Q: What does r2SCAN meta-GGA give for vacancy-mediated migration of In in Ta2C in P-3m1, no. 164 (replacing tantalum, with a tantalum-site vacancy as its partner)?
A: The magnetic moment of In in the lowest-energy state is 0 Bohr magnetons, the ΔV_rel (ground state) is 0.8 Å³, the closest In-C contact in the lowest-energy structure is 2.49 Å and the closest In-Ta contact in the lowest-energy structure is 2.85 Å.